formula  symmetry  system  functional  result  observed
baddeleyite-type scandium oxyfluoride  -  (111) slab  DFT (r2SCAN)  surface energy 0.9 J/m2  -
LaOBr (lanthanum oxybromide)  No. 129  -  DFT (r2SCAN)  density 5.95 g/cm³; energy above competing phases -161 meV/atom; cohesive energy 6.00 eV/atom  density = 6.11 g/cm³ (PbFCl type, X-ray density from lattice constants, X-ray diffraction)
tetragonal samarium vanadate  No. 141  -  DFT (r2SCAN)  energy of formation -3.3 eV/atom  -
Mg4Ni3Si4  No. 6  -  DFT (r2SCAN)  density 3.81 g/cm³; cohesive energy 3.88 eV/atom; states at Fermi level 0.367 per eV per atom  -